DFT results

bare Co(0001), surface Co atom (bonded to 9 Co, and to F of the adsorbate; level with the adsorbate-free surface's top heavy atom; one of 7 alike) beside the adsorbed product of the step WF6 → WF5* + F*, coverage 1.19 per nm²; RPBE ΔSCF on r2SCAN+rVV10 geometries (remark: its lab check passed, but had no case like this; its calibration, in a metal, may not carry over; the product may have lower forms; about the mean of a spin-split line); Co 2p3/2 core-level binding energy relative to EF (calibrated against one experimental peak) 778.10 eV
clean CoSi₂(111) surface with Si–Co–Si trilayer termination, surface Co atom (bonded to 7 Si, and to Al of the adsorbate; 0.6 Å below the adsorbate-free surface's top heavy atom) beside intact adsorbed AlMeCl2, coverage 0.91 × 10¹⁴ cm⁻²; PBEsol ΔSCF on r2SCAN+rVV10 geometries (remark: its lab check passed, but had no case like this; its calibration, in a metal, may not carry over; at best metastable, as a reacted form is lower); Co 2p3/2 core-level binding energy relative to EF (calibrated against one experimental peak) 778.72 eV